Computed values

Crystal & Space group & System & Theory & Remark & Result \\
\hline
SrAgTeBr & P4/nmm, tetragonal & in the unit cell of SrAgTeCl & r²SCAN & - & hole mass (harmonic mean over directions) 0.530 m_e \\
TiRuO$_3$ & R3c, rhombohedral & - & EV93 & - & hole mass (harmonic mean over directions) 1.109 m_e \\
Mg$_2$AuInS$_4$ & I$\bar{4}$2m, tetragonal & (001) plane strained biaxially by +2% & r²SCAN & doubtful & hole mass (harmonic mean over directions) 0.577 m_e \\
C$_2$H$_8$N$_2$ & P2$_1$/c, monoclinic & at 1 GPa & r2SCAN+D3(BJ) & doubtful: two programs disagree under rVV10 & hole mass (harmonic mean over directions) 1.142 m_e \\
YTaN$_2$O & P4mm, tetragonal & at 2.5 GPa & GGA-PBEsol & - & hole mass (harmonic mean over directions) 0.403 m_e \\
BaSe$_2$Mo$_2$O$_{11}$ & Cmc2$_1$, orthorhombic & (010) plane strained biaxially by +1.5% & r²SCAN & doubtful & hole mass (harmonic mean over directions) 3.876 m_e \\
Pb$_3$Be$_2$S$_5$ & R3m, rhombohedral & - & r2SCAN+rVV10 & - & hole mass (harmonic mean over directions) 0.409 m_e \\
WMoO6 & R3m & -1% biaxial strain in the (0001) plane & GGA-PBEsol & - & hole mass (harmonic mean over directions) 1.690 m_e; energy relative to the unstrained cell 2.132 meV/atom; mean in-plane stress, positive in tension -2.349 GPa \\